First-principles data

When Ir at the Mo(001)/TiN(001) coincidence interface (1 solute per 0.79 nm², 8:9 surface unit cell match, twist angle 45°, TiN strain -0.7% and -0.7%) is calculated with DFT (PBEsol) (remark: not checked against measurements; an idealized interface, with no sites tried inside the TiN), the E<sub>seg</sub>,min (from a bulk Mo substitutional site, negative if bound) is -2.36 eV.
When bcc Mo Σ5 (210)[001] symmetrical tilt grain boundary with Be impurity (solute in its most stable interstitial site, area per solute 0.89 nm²) is calculated with r2SCAN meta-GGA (remark: this method missed its lab check), the E<sub>seg</sub> vs. substitutional solute in bulk Mo (E<sub>seg</sub> < 0: segregation favored) is -0.65 eV.
We ran r2SCAN meta-GGA on Ni at the Mo(110)/TaN(0001) coincidence interface with N-terminated WC-type TaN (solute at an Mo site, 3.1 Å from the interface plane, 1.05 nm² of interface per solute atom, matching 15:14 surface unit cells, rotated 0.4°, TaN at 1.4% and -0.7% strain) (remark: not checked against measurements; an idealized interface, with no sites tried inside the TaN) and found that its E<sub>seg</sub> vs. substitutional solute in bulk Mo (E<sub>seg</sub> < 0: segregation favored) is -0.54 eV.
We ran r2SCAN meta-GGA on interfacial Al at coincident Mo(110)/Ti(0001) (most open Mo site substituted, 1 solute/1.05 nm², supercell of 15:14 surface cells, relative rotation 0.4°, strain in Ti 1.4% and -0.6%) (remark: not checked against measurements; an idealized interface, with no sites tried inside the Ti; the partner has distorted; a lower, rearranged form isn't counted; may depend strongly on the coverage) and found that its E<sub>seg</sub> vs. substitutional solute in bulk Mo (E<sub>seg</sub> < 0: segregation favored) is 0.05 eV.
We ran r2SCAN meta-GGA on Co at the coincidence-site interface formed by Mo(110) and 3C-SiC(111) with Si termination (most favourable interstitial site, a single solute atom per 0.84 nm², 6:5 in-plane cell ratio, misoriented by 19.5°, SiC strained 2.3%/0.2%) (remark: not checked against measurements; an idealized interface, with no sites tried inside the SiC) and found that its E<sub>seg</sub> vs. substitutional solute in bulk Mo (E<sub>seg</sub> < 0: segregation favored) is -0.08 eV.
When P at the CSL interface of Mo(110) with two graphene layers (solute substituted into the most open Mo site, one per 1.12 nm², 16:22 surface cells matched, rotation angle 6.2°, graphene strains -0.1% and -2.6%) is calculated with r²SCAN+rVV10 (remark: not checked against measurements; an idealized interface, with no sites tried inside the graphene), the E<sub>seg</sub> vs. substitutional solute in bulk Mo (E<sub>seg</sub> < 0: segregation favored) is -1.96 eV.